Calculated properties

[optB86b-vdW] NbRh2Pt [#123]: DOS within ~0.4 eV of E_F = 0.595 states/eV per atom
[r2SCAN+D3(BJ)-ATM] CuHfNS [#166]: formation enthalpy = -1.3 eV/atom
[PET-OMat-S (machine-learned potential)] (100) Ti2RuCoSi2 surface [#31], 3.8 Å slab: surface formation energy = 2.2 J/m2
[HSE06] Nb2GaC MAX phase, Se on the C site, 1 out of 8: DOS within ~0.4 eV of E_F = 0.383 states/eV per atom